[PBE+U] SrMn4O8 (strontium manganese oxide) [R-3m, No. 166]: lattice constant a = 5.988 Å, lattice constant c = 18.08 Å